According to r²SCAN, AlIn4La15 (P4/mmm) has a mean Bader basin volume (La) of 29.8 Å³, a mean Bader basin volume (In) of 40.7 Å³ and a mean Bader basin volume (Al) of 37.1 Å³.
At the r²SCAN level, RhCaAs2 (P4/nmm) shows a mean Bader basin volume (Ca) of 13.5 Å³, a mean Bader basin volume (Rh) of 17.8 Å³ and a mean Bader basin volume (As) of 24.6 Å³.
At the r²SCAN level, NiEr2As2 (P6_3/mmc) shows a mean Bader basin volume (Er) of 15.6 Å³, a mean Bader basin volume (Ni) of 14.9 Å³ and a mean Bader basin volume (As) of 26.8 Å³.
According to r²SCAN, MnSc3B7 (Cmcm) has a mean Bader basin volume (Sc) of 9.7 Å³, a mean Bader basin volume (Mn) of 9.4 Å³ and a mean Bader basin volume (B) of 9.9 Å³.
At the r²SCAN+rVV10 level, La3SbTe2 (C2/c) shows a mean Bader basin volume (La) of 24.7 Å³, a mean Bader basin volume (Sb) of 44.3 Å³ and a mean Bader basin volume (Te) of 43.1 Å³.
At the r²SCAN level, GaIrCoMg (F-43m) shows a mean Bader basin volume (Mg) of 4.8 Å³, a mean Bader basin volume (Co) of 13.8 Å³, a mean Bader basin volume (Ir) of 23.5 Å³ and a mean Bader basin volume (Ga) of 12.2 Å³.
According to r²SCAN, CaIrAs (I41md) has a mean Bader basin volume (Ca) of 13.4 Å³, a mean Bader basin volume (Ir) of 27.1 Å³ and a mean Bader basin volume (As) of 22.4 Å³.
At the r²SCAN+rVV10 level, C10H8Br2CuN2 (C2/c) shows a mean Bader basin volume (N) of 12.9 Å³, a mean Bader basin volume (H) of 6.2 Å³, a mean Bader basin volume (Cu) of 11.9 Å³, a mean Bader basin volume (C) of 10.1 Å³ and a mean Bader basin volume (Br) of 36.3 Å³.
According to r²SCAN, NpSr2NaO6 (P2_1/c) has a mean Bader basin volume (Na) of 8.0 Å³, a mean Bader basin volume (Sr) of 17.1 Å³, a mean Bader basin volume (Np) of 12.9 Å³ and a mean Bader basin volume (O) of 15.6 Å³.
At the r²SCAN+rVV10 level, C15H14F2N2O (P2_12_12) shows a mean Bader basin volume (C) of 9.8 Å³, a mean Bader basin volume (H) of 5.9 Å³, a mean Bader basin volume (O) of 17.2 Å³, a mean Bader basin volume (N) of 13.4 Å³ and a mean Bader basin volume (F) of 16.6 Å³.
According to r²SCAN, Sr4AgIn (C2/c) has a mean Bader basin volume (Sr) of 29.7 Å³, a mean Bader basin volume (Ag) of 53.2 Å³ and a mean Bader basin volume (In) of 74.9 Å³.
According to r²SCAN, La2YScP4 (P2/m) has a mean Bader basin volume (La) of 21.6 Å³, a mean Bader basin volume (Y) of 15.2 Å³, a mean Bader basin volume (Sc) of 11.7 Å³ and a mean Bader basin volume (P) of 31.1 Å³.